Simulation summary

[ωB97M-V//ωB97X-D3(BJ)] the gas-phase dissociation WOCl4⁺ → WCl4⁺ + O (remark: not checked against measurements): energy of dissociation at 0 K = 3.68 eV
[ωB97M-V//ωB97X-D3(BJ)] reaction OsO2Cl⁺(g) → OsO2(g) + Cl⁺(g) (remark: not checked against measurements): energy of dissociation at 0 K = 7.08 eV
[ωB97M-V//ωB97X-D3(BJ)] breakup of free SbBr2(NH2)⁺ into the NH2⁺ fragment ion and its neutral partner SbBr2 (remark: not checked against measurements): energy of dissociation at 0 K = 4.67 eV
[ωB97M-V//ωB97X-D3(BJ)] the gas-phase dissociation W(CO)5(CNMe)⁺ → W(CO)4(CNMe)⁺ + CO, CNMe: methyl isocyanide (remark: not checked against measurements; far from the other functionals): energy of dissociation at 0 K = 1.70 eV
[ωB97M-V//ωB97X-D3(BJ)] the gas-phase dissociation ZnCl(acac)⁺ → Zn(acac)⁺ + Cl, acac: acetylacetonato (remark: not checked against measurements): energy of dissociation at 0 K = 2.65 eV
[ωB97M-V//ωB97X-D3(BJ)] gas-phase dissociation Sb(iPr)Cl2⁻ → SbCl2 + iPr⁻ (remark: not checked against measurements): energy of dissociation at 0 K = 4.15 eV
[ωB97M-V//ωB97X-D3(BJ)] the gas-phase dissociation ClO2F⁻ (much stretched) → ClO2⁻ + F (remark: not checked against measurements): energy of dissociation at 0 K = 2.31 eV
[ωB97M-V//ωB97X-D3(BJ)] dissociation of rearranged MnCl3⁺ into MnCl2⁺ and Cl in the gas phase (remark: not checked against measurements): energy of dissociation at 0 K = 2.09 eV
[ωB97M-V//ωB97X-D3(BJ)] IrOF2⁻(g) → IrOF⁻(g) + F(g) (remark: not checked against measurements): energy of dissociation at 0 K = 3.76 eV
[ωB97M-V//ωB97X-D3(BJ)] gas-phase dissociation BMe2(OAc)⁺ → BMe2 + OAc⁺ (rearranged) (remark: not checked against measurements): energy of dissociation at 0 K = 4.00 eV
[ωB97M-V//ωB97X-D3(BJ)] the gas-phase dissociation CH3Br⁻ (in loosely held pieces) → CH3⁻ + Br (remark: not checked against measurements): energy of dissociation at 0 K = 3.31 eV
[ωB97M-V//ωB97X-D3(BJ)] gas-phase dissociation BEt2Cl⁺ → BEt2 + Cl⁺ (remark: not checked against measurements): energy of dissociation at 0 K = 8.76 eV